First-principles data

According to r2SCAN+rVV10, La3Te5 in P63/mcm has a CIELAB lightness of 67, a CIELAB red-green coordinate a* of -2, a color parameter b* of -5 and a CIE 1976 a,b chroma of 6.